B20 RhSn (structure optimized with r2SCAN) was studied in PBEsol + Boltzmann transport with a constant mean free path (remark: the same calculation in r2SCAN missed its lab check; the mean Hall coefficient's sign depends on the scattering that is assumed), where its initial slope dρ_H/dB of the ordinary Hall resistivity at 295 K (negative if electron-like) equals 22.7 ×10⁻¹⁰ m³/C. Within PBEsol (partly with r2SCAN force constants) + T-matrix and Boltzmann transport, the Co_Al defect in AlN (defect charge -1, spin moment 3 μB, concentration 1·10²⁰ cm⁻³, neglecting scattering by free electrons and holes) (remark: the same calculation in r2SCAN missed its lab check on dopants that give free carriers; the defect's scattering is probably a little low; leaves out scattering by the defect's spin or reorientation) is found to have a κ_lat perpendicular to c at 300 K of 151 W/(m·K) and a c-axis lattice thermal conductivity κL at 300 K of 147 W/(m·K). Within r²SCAN, the Si_N defect in InN is found to have a minimum Si–N interatomic distance in charge state +4 of 1.76 Å and an off-center distance of the Si dopant, charge state +4 of 3.09 Å. a two-atom system of uncharged Se and Au in free space (gold projectile, selenium target at rest, energies in the laboratory system, classical scattering by the repulsive branch of the lowest state identified) was studied in scalar-relativistic r2SCAN (remark: not checked against measurements), where its −(1/N)(dE/dx)_n at E = 349 eV equals 690 eV Å², its −(1/N)(dE/dx)_n at E = 1048 eV equals 1370 eV Å², its −(1/N)(dE/dx)_n at E = 3494 eV equals 2620 eV Å² and its −(1/N)(dE/dx)_n at E = 10482 eV equals 4330 eV Å². Within scalar-relativistic MP2, an isolated pair of neutral P and V atoms (lowest electronic state found, classical scattering by the repulsive part of the potential, by centre-of-mass energy) (remark: not checked against measurements; less sure, as one determinant describes the pair poorly) is found to have an elastic momentum-transfer cross section Qm at 100 eV of 3.08 Å², an elastic momentum-transfer cross section Qm at 300 eV of 1.85 Å², an elastic momentum-transfer cross section Qm at 1000 eV of 0.857 Å² and an elastic momentum-transfer cross section Qm at 3000 eV of 0.382 Å². The reaction O-H* + SiH2(NHtBu)2 → O-SiH(NHtBu)2* + H2 (first ligand exchange) on amorphous SiO2 with 4.1 OH per nm² (1.45 nm² cell) was studied in HSE06-D3(BJ)//r2SCAN+rVV10 with a ωB97M-V cluster correction (remark: r2SCAN+rVV10 missed its lab check on barriers; one patch of a glass that a learned potential made), where its forward barrier from the adsorbed state equals 1.86 eV, its transition-state energy relative to the separated reactants equals 0.49 eV, its backward activation energy from the adsorbed product complex equals 2.61 eV and its overall barrier for reaction and desorption, taken as the largest uphill energy difference from any earlier to any later state equals 1.86 eV. Within PBE0-D3(BJ)//ωB97X-D3(BJ), the gas-phase dissociative ionization e⁻ + P(OEt)3 → P(OEt)2 + OEt⁺ (rearranged) + 2 e⁻ (remark: not checked against measurements) is found to have a thermochemical onset at 0 K of 10.10 eV. Within RPBE//rev-vdW-DF2, NO overlayer on HfN(100) with both Hf and N exposed (lateral cell area: 1.03 nm²) (remark: not checked against measurements) is found to have a mean adsorption energy (per adsorbate, negative for favorable adsorption) at a surface density of 1.0 nm⁻² of -2.39 eV, a mean adsorption energy (per adsorbate, negative for favorable adsorption) at a surface density of 1.9 nm⁻² of -2.37 eV, a mean adsorption energy (per adsorbate, negative for favorable adsorption) at a surface density of 2.9 nm⁻² of -2.37 eV, a mean adsorption energy (per adsorbate, negative for favorable adsorption) at a surface density of 3.9 nm⁻² of -2.28 eV and a mean adsorption energy (per adsorbate, negative for favorable adsorption) at a surface density of 4.9 nm⁻² of -2.11 eV. Within PBEsol on r2SCAN geometries, an additional K atom in organosilicate glass (SiCOH) with a 25% fraction of CH2 bridging groups (charge: +1, configurational average over supercells) (remark: not checked against measurements; the glass is a bond-switching model) is found to have an effective migration barrier over 10 Å, measured from the lowest site of 0.94 eV. the gas-phase dissociative ionization e⁻ + W(O)Me2 → W(O)Me⁺ + CH3 + 2 e⁻ was studied in PBE0-D3(BJ)//ωB97X-D3(BJ) (remark: not checked against measurements; a ground state's spin is unsure), where its thermochemical onset at 0 K equals 10.77 eV. the gas-phase dissociative electron attachment e⁻ + Te(tBu) → Te + tBu⁻ was studied in PBE0-D3(BJ)//ωB97X-D3(BJ) (remark: not checked against measurements), where its thermochemical onset at 0 K equals 2.19 eV. Within r2SCAN+rVV10, a ferroelectric Pca2_1 Hf0.5Zr0.5O2(111) film sandwiched between N-terminated WN(0001) electrodes under short-circuit conditions (6 cation planes thick, ordered alloy, NiAs-type WN strained to fit the film, abrupt single-domain model, polarization counted from cubic fluorite, at the interface that the polarization points away from) (remark: not checked against measurements; an electrode reconstructed) is found to have a number of contacts per unit area between film O and electrode W atoms of 4.4 per nm², a min. contact length (film O to electrode W) of 1.98 Å, a mean contact distance d(O_film–W_electrode) of 2.01 Å, a number of contacts per unit area between film Hf and electrode W atoms of 4.4 per nm², a min. contact length (film Hf to electrode W) of 3.06 Å and a mean contact distance d(Hf_film–W_electrode) of 3.45 Å.